First-principles data

Be3In2Si6O18 (P6/mcc) by HSE06 hybrid DFT -> computed least direct gap 5.90 eV
ScInAl2O6 (P-3m1) by r2SCAN meta-GGA -> density 4.86 g/cm³, energy above competing phases 29 meV/atom, cohesive energy 6.11 eV/atom